DFT results

Ta₃NbO₁₀ in Pm, monoclinic by MACE-MPA-0 (machine-learned potential) (remark: doubtful) → excess enthalpy over a mechanical mixture of Pmmn Ta₂O₅ and Pmmn Nb₂O₅ 3.574 meV per atom